Computed values

Calculations on MoF6 adsorbed on a full inhibitor layer of butanal (bound by butanal → C4H7O* + ½ H2; 5.6 per nm²), less one molecule per cell, on bare TiN(100) (1.78 nm² cell) with r2SCAN+rVV10 yield a minimum F(molecule)–Ti(surface) distance of 1.93 angstrom, a z-position of the precursor Mo relative to the top heavy atom of the undisturbed layer of -3.5 angstrom and a sum of the Bader net atomic charges over the adsorbed molecule of -1.62 e.